1. ordered InSe₀.₅S₀.₅ (P-6m2): PBE+D3(BJ) calculated smallest direct gap 0.497 eV
2. C4 Ta3 W1 (P2/m): r2SCAN volume 11 Å³ per atom